Q: What does PBEsol give for the (110) face of tetragonal ruthenium nickel silicide RuNiSi₂ (P4/mmm, no. 123) (slab thickness = 6.2 Å)?
A: The average DOS within approximately ±0.2 eV of the Fermi level is 0.521 states/eV per atom.